DFT results

The initial uptake of (cyclopentadienyl)tris(dimethylamido)zirconium with no inhibitor on bare TiN(100) compared with a-Si$_{3}$N$_{4}$ terminated by 4.3 NH$_{2}$ and 4.3 NH groups per nm² (gas-phase precursor at a pressure of 10 Pa) was studied in transition-state theory on optB88-vdW//r²SCAN+rVV10 (no better than guessing on published processes) (remark: r2SCAN+rVV10 missed its lab check on sticking probabilities; first steps on ideal surfaces, not a film's selectivity; one patch of a glass that a learned potential made; the slab has a lower form; this approach missed its lab check on selectivity; uptake on TiN(100) may be too high), where its log10 of the uptake rate on TiN(100) over that on Si3N4 (150 °C) equals 0.2, its log10 of the uptake rate on TiN(100) over that on Si3N4 (250 °C) equals 1.3 and its log10 of the uptake rate on TiN(100) over that on Si3N4 (350 °C) equals 1.2. The reaction [C4H9S]* + Ru(EtCp)2 → EtCp* + [C4H9S]Ru(EtCp) (Ru(EtCp)2 = bis(ethylcyclopentadienyl)ruthenium) at a full inhibitor layer of butanethiol (bound by BuSH + OH* → C4H9S* + H2O; 3.8 per nm²), less one molecule per cell, on non-crystalline RuO$_{2}$ skin on Ru(0001) carrying 3.8 OH groups per nm² (native oxide of ruthenium, modelled) (supercell area of 1.57 nm²) was studied in r²SCAN+rVV10 (remark: not checked against measurements; from a constrained structure, not a true saddle; one patch of a glass that a learned potential made; the reference layer relaxed to a lower form), where its activation barrier (from the adsorbed state) equals 2.98 eV. The reaction CCTBA → Co2(CO)5(C6H10)* + CO (CCTBA = dicobalt hexacarbonyl tert-butylacetylene) at a full inhibitor layer of (dimethylamino)trimethylsilane (bound by SiMe3(NMe2) + H* → SiC3H9* + C2H7N; 0.7 per nm²) on methylated amorphous SiO$_{2}$ with 2.8 Si-CH$_{3}$/nm² and 1.4 OH/nm² (model of SiOCH) (surface cell area 1.45 nm², p = 10 Pa) was studied in transition-state theory on optB88-vdW//r²SCAN+rVV10 (remark: not checked against measurements; its electronic state is in doubt; one patch of a glass that a learned potential made; the slab may have a lower form; with estimated vibrations), where its log10 of the net rate per site in s⁻¹, ignoring competing reactions (150 °C) equals -19.1, its log10 of the net rate per site in s⁻¹, ignoring competing reactions (250 °C) equals -16.2 and its log10 of the net rate per site in s⁻¹, ignoring competing reactions (350 °C) equals -14.2. The reaction [C2H3O2]* + MoO2(acac)2 → acac* + [C2H3O2]MoO2(acac)* (MoO2(acac)2 = bis(acetylacetonato)dioxomolybdenum) at a full inhibitor layer of acetic acid (bound by AcOH + OH* → C2H3O2* + H2O; 5.4 per nm²), less one molecule per cell, on amorphous Al$_{2}$O$_{3}$ with 7.2 OH per 100 Å² of surface (supercell area of 1.11 nm²) was studied in ωB97M-V//r²SCAN+rVV10 (remark: not checked against measurements; one patch of a glass that a learned potential made; the reference layer relaxed to a lower form; the slab has a lower form), where its reaction energy (from the separated reactants to the adsorbed products) equals 0.29 eV. The reaction [C8H17O3P]H* + RuO4 → [C8H17O3P]ORuO2(OH)* at a full inhibitor layer of octylphosphonic acid (bound by OctPO3H2 → PC8H18O3* + ½ H2; 5.4 per nm²) on bare copper(111) (surface cell area 1.48 nm², p = 10 Pa) was studied in transition-state theory on rev-vdW-DF2//r²SCAN+rVV10 (remark: not checked against measurements; with estimated vibrations), where its log10 of the net rate per site in s⁻¹, ignoring competing reactions (150 °C) equals -8.2, its log10 of the net rate per site in s⁻¹, ignoring competing reactions (250 °C) equals -6.7 and its log10 of the net rate per site in s⁻¹, ignoring competing reactions (350 °C) equals -5.7. Within transition-state theory on optB88-vdW//r²SCAN+rVV10, the reaction [C9H21NO3Si]H* + Ru(EtCp)2 → [C9H21NO3Si]Ru(EtCp)* + EtCpH (Ru(EtCp)2 = bis(ethylcyclopentadienyl)ruthenium) at a full inhibitor layer of (3-aminopropyl)triethoxysilane (bound by APTES → SiC9H22NO3* + ½ H2; 1.3 per nm²) on bare ruthenium(0001) (surface cell area 1.57 nm², p = 10 Pa) (remark: not checked against measurements; from a constrained structure, not a true saddle; the final products' energy is unknown; with estimated vibrations) is found to have a log10 of the net rate per site in s⁻¹, ignoring competing reactions (150 °C) of -17.0, a log10 of the net rate per site in s⁻¹, ignoring competing reactions (250 °C) of -14.0 and a log10 of the net rate per site in s⁻¹, ignoring competing reactions (350 °C) of -12.0. Within transition-state theory on r²SCAN+rVV10, the reaction ZrCl4 → ZrCl3* + Cl* at a full inhibitor layer of aniline (bound by aniline → C6H6N* + ½ H2; 4.5 per nm²) on clean (100) surface of TiN (surface cell area 1.78 nm², p = 10 Pa) (remark: not checked against measurements; from a constrained structure, not a true saddle; other bonds change too; the inhibitors move aside, over an unknown barrier; the top may be a constrained point on the way into the layer; with estimated vibrations) is found to have a log10 of the prefactor of the reaction from the adsorbed state in s⁻¹ (250 °C) of 13.5 and a log10 of the rate constant of the reaction from the adsorbed state in s⁻¹ (250 °C) of -1.9. Within transition-state theory on optB88-vdW//r²SCAN+rVV10, the reaction [C4H9O3P]H* + MoCl5 → [C4H9O3P]MoCl4* + HCl at a full inhibitor layer of butylphosphonic acid (bound by BuPO3H2 → PC4H10O3* + ½ H2; 5.4 per nm²), less one molecule per cell, on bare cobalt(0001) (surface cell area 1.47 nm², p = 10 Pa) (remark: not checked against measurements; an upper limit; each molecule is taken to wait as the bound ion; from a constrained structure, not a true saddle; the adsorbed precursor is ionized, so this holds only at about one per cell; the top may be a constrained point on the way into the layer; with estimated vibrations) is found to have a log10 of the rate constant of the reaction from the adsorbed state in s⁻¹ (400 °C) of 0.2. Within rev-vdW-DF2//r²SCAN+rVV10, the reaction Ru(dmbd)(CO)3 → Ru(dmbd)(CO)2* + CO (Ru(dmbd)(CO)3 = tricarbonyl(2,3-dimethylbutadiene)ruthenium) on β-Si3N4(0001) with 6.0 Si-H and 6.0 NH per nm² (1.50 nm² cell) (remark: not checked against measurements) is found to have a reaction energy (from the separated reactants to the adsorbed products) of 1.44 eV, a reaction energy (from the separated reactants to the separated products) of 1.58 eV and a desorption energy of the gaseous product of 0.13 eV. The reaction [C4H9S]* + MoCl5 → Cl* + [C4H9S]MoCl4 at a full inhibitor layer of butanethiol (bound by BuSH + NH2* → C4H9S* + NH3; 3.4 per nm²) on Si(100)-(2×1), with one NH2 and one H on each dimer, and every NH2 on the same side of the row (1.18 nm² cell, gas at 10 Pa) was studied in transition-state theory on HSE06-D3(BJ)//r²SCAN+rVV10 (remark: not checked against measurements; its electronic state is in doubt; with estimated vibrations), where its log10 of the rate constant of the reaction from the adsorbed state in s⁻¹ (400 °C) equals 3.1. Within rev-vdW-DF2//r²SCAN+rVV10, the reaction SiH2(NEt2)2 → SiH(NEt2)2* + H* (SiH2(NEt2)2 = bis(diethylamino)silane) at a full inhibitor layer of butanethiol (bound by BuSH → C4H9S* + ½ H2; 6.1 per nm²), less one molecule per cell, on bare tungsten(110) (supercell area of 1.48 nm²) (remark: not checked against measurements; the inhibitors move aside, over an unknown barrier; the reference layer relaxed to a lower form; the top may be a constrained point on the way into the layer) is found to have a transition-state energy (relative to the separated reactants) of 3.14 eV and a shift of the transition-state energy by the inhibitor (inhibited less uninhibited surface, each at its best site) of 6.55 eV. The reaction [C6H5N]H* + Ta(NtBu)(NMe2)3 → [C6H5N]Ta(NtBu)(NMe2)2* + HNMe2 (Ta(NtBu)(NMe2)3 = (tert-butylimido)tris(dimethylamido)tantalum) at a full inhibitor layer of aniline (bound by aniline → C6H6N* + ½ H2; 2.6 per nm²) on bare molybdenum(110) (surface cell area 1.54 nm², p = 10 Pa) was studied in transition-state theory on optB88-vdW//r²SCAN+rVV10 (remark: not checked against measurements; with estimated vibrations), where its Arrhenius activation energy of the reaction from the adsorbed state (250 °C) equals 1.42 eV, its log10 of the rate constant of the reaction from the adsorbed state in s⁻¹ (250 °C) equals -4.0, its log10 of the reverse rate constant in s⁻¹ (250 °C) equals 4.6 and its log10 of the reaction probability per collision (250 °C) equals -14.0. The reaction O-H* + Hf(OiPr)4 → O-Hf(OiPr)3* + iPrOH (Hf(OiPr)4 = tetraisopropoxohafnium) at a full inhibitor layer of bis(dimethylamino)dimethylsilane (bound by SiMe2(NMe2)2 + H* → SiC4H12N* + C2H7N; 1.7 per nm²), less one molecule per cell, on amorphous HfO2 with 6.7 OH per nm² (1.19 nm² cell, gas at 10 Pa) was studied in transition-state theory on rev-vdW-DF2//r²SCAN+rVV10 (remark: not checked against measurements; one patch of a glass that a learned potential made; with estimated vibrations), where its log10 of the reverse rate constant in s⁻¹ (250 °C) equals 8.7, its Arrhenius activation energy of desorption of the gaseous product (250 °C) equals 0.52 eV, its log10 of the rate constant of desorption of the gaseous product in s⁻¹ (250 °C) equals 12.4 and its log10 of the reaction probability per collision (250 °C) equals -0.1. MoCl5 adsorbed on a full inhibitor layer of butylphosphonic acid (bound by BuPO3H2 → PC4H10O3* + ½ H2; 5.2 per nm²) on distorted cubic TaN(100), bare (supercell area of 1.54 nm²) was studied in rev-vdW-DF2//r²SCAN+rVV10 (remark: not checked against measurements; its electronic state is in doubt; the adsorbed precursor is ionized, so this holds only at about one per cell; the ideal slab's distortion is peculiar to this cell), where its molecular adsorption energy (negative if bound) equals -1.59 eV. Tricarbonyl(trimethylenemethane)ruthenium adsorbed on a full inhibitor layer of butanethiol (bound by BuSH → C4H9S* + H*; 2.5 per nm²) on bare TiC(100) (1.21 nm² cell, gas at 10 Pa) was studied in transition-state theory on optB88-vdW//r²SCAN+rVV10 (remark: not checked against measurements; with estimated vibrations), where its log10 of the equilibrium fractional coverage by the intact molecule, ignoring reactions (250 °C) equals -6.7. The initial uptake of dicarbonyl(methylcyclopentadienyl)(nitrosyl)molybdenum with no inhibitor on clean (110) surface of molybdenum in comparison with amorphous Ta$_{2}$O$_{5}$ bearing 4.7 OH per square nanometer (gas-phase precursor at a pressure of 10 Pa) was studied in transition-state theory on optB88-vdW//r²SCAN+rVV10 (no better than guessing on published processes) (remark: r2SCAN+rVV10 missed its lab check on sticking probabilities; first steps on ideal surfaces, not a film's selectivity; one patch of a glass that a learned potential made; the limits are for a further step that takes 1 s or no time; the slab has a lower form; this approach missed its lab check on selectivity; uptake on Mo(110) may be too high; uptake on Ta2O5 may be too high), where its lower limit of log10 of the uptake rate on Mo(110) over that on Ta2O5 (150 °C) equals 0.0 and its upper limit of log10 of the uptake rate on Mo(110) over that on Ta2O5 (150 °C) equals 2.0. Bis(cyclopentadienyl)ruthenium adsorbed on OH-terminated wurtzite ZnO(0001) with a bridging hydroxyl density of 5.6 nm⁻² (supercell area of 1.08 nm²) was studied in r²SCAN+rVV10 (remark: the polar slab has an unscreened field), where its change in the cell's dipole moment on adsorption (positive if its positive end points outward) equals 0.02 e Å, its zero-point correction to the adsorption energy equals 0.02 eV and its harmonic entropy of adsorption (250 °C, 1 bar) equals -156 J/(mol K). The initial uptake of (cyclopentadienyl)tris(dimethylamido)hafnium with no inhibitor on clean (111) surface of copper in comparison with amorphous InGaZnO$_{4}$ bearing 6.9 OH per square nanometer (gas-phase precursor at a pressure of 10 Pa) was studied in transition-state theory on optB88-vdW//r²SCAN+rVV10 (no better than guessing on published processes) (remark: r2SCAN+rVV10 missed its lab check on sticking probabilities; first steps on ideal surfaces, not a film's selectivity; one patch of a glass that a learned potential made; the slab has a lower form; this approach missed its lab check on selectivity; uptake on Cu(111) may be too high; uptake on InGaZnO4 may be too high), where its log10 of the uptake rate on Cu(111) over that on InGaZnO4 (150 °C) equals -0.1, its log10 of the uptake rate on Cu(111) over that on InGaZnO4 (250 °C) equals -0.8 and its log10 of the uptake rate on Cu(111) over that on InGaZnO4 (350 °C) equals -1.6. The reaction C3H9OSi* + H2O → C3H10OSi + OH* at a full inhibitor layer of (dimethylamino)trimethylsilane (bound by SiMe3(NMe2) + H* → SiC3H9* + C2H7N; 2.8 per nm²) on (0001) surface of wurtzite CoO bearing 5.7 bridging OH groups per square nanometre, representing cobalt native oxide (surface cell area 1.40 nm², p = 10 Pa) was studied in transition-state theory on optB88-vdW//r²SCAN+rVV10 (remark: r2SCAN+rVV10 missed its lab check on layers' densities and losses; a higher saddle may lie on the way; includes a rearrangement of the surface; the saddle may be that of another motion; the top comes before the co-reactant splits; this method nearly closes the oxide's gap), where its log10 of the net rate per site in s⁻¹, ignoring competing reactions (150 °C) equals -4.1, its log10 of the net rate per site in s⁻¹, ignoring competing reactions (250 °C) equals -3.1, its log10 of the net rate per site in s⁻¹, ignoring competing reactions (350 °C) equals -2.5 and its log10 of the net rate per site in s⁻¹, ignoring competing reactions (450 °C) equals -2.1. The reaction O-[C6H11]* + MoCl5 → O-MoCl4* + [C6H11]Cl at a full inhibitor layer of 3-hexyne (bound by hexyne + H* → C6H11*; 2.7 per nm²), less one molecule per cell, on model native oxide of W: a-WO$_{3}$, 4.1 OH nm⁻² (supercell area of 1.46 nm²) was studied in r²SCAN+rVV10 (remark: not checked against measurements; a higher saddle may lie on the way; from a constrained structure, not a true saddle; may be too low, as electrons probably enter the slab's coarsely sampled conduction band; one patch of a glass that a learned potential made), where its transition-state energy (relative to the separated reactants) equals 2.18 eV and its activation barrier (from the adsorbed state) equals 3.11 eV. Within transition-state theory on r²SCAN+rVV10, the reaction Hf(NMe2)4 → C8H23HfN4* + H* (by C-H scission, on the surface's metal atoms; Hf(NMe2)4 = tetrakis(dimethylamido)hafnium) on bare β-Mo2N(001) (surface cell area 1.44 nm², p = 10 Pa) (remark: this method missed its lab check on sticking probabilities; r2SCAN+rVV10's magnetism here may be an artefact; the slab has a lower form) is found to have a Arrhenius activation energy of the reaction from the adsorbed state (250 °C) of 0.48 eV, a log10 of the prefactor of the reaction from the adsorbed state in s⁻¹ (250 °C) of 12.8, a log10 of the rate constant of the reaction from the adsorbed state in s⁻¹ (250 °C) of 8.1 and a log10 of the reaction probability per collision (250 °C) of 0.0. Within r²SCAN+rVV10, the reaction MoH2(C5H5)* + H2 → MoH3* + CpH on hydroxylated monoclinic ZrO2(-111), with 4.5 bridging OH per nm², carrying the product of O-H* + MoCp2H2 → O-MoH2(C5H5)* + CpH (supercell area of 1.33 nm²) is found to have a length of the new Mo-H bond in the product of 1.77 Å. Within transition-state theory on HSE06-D3(BJ)//r²SCAN+rVV10 (no better than guessing on published processes), the initial uptake of tetrakis(dimethylamido)hafnium with no inhibitor on Ge(100)-(2×1), with one H on each dimer atom versus amorphous HfO2 with 6.7 OH per nm² (precursor at 10 Pa) (remark: r2SCAN+rVV10 missed its lab check on sticking probabilities; first steps on ideal surfaces, not a film's selectivity; one patch of a glass that a learned potential made; this approach missed its lab check on selectivity) is found to have a log10 of the uptake rate on H-terminated Ge over that on HfO2 (150 °C) of -1.3, a log10 of the uptake rate on H-terminated Ge over that on HfO2 (250 °C) of -2.3 and a log10 of the uptake rate on H-terminated Ge over that on HfO2 (350 °C) of -2.9.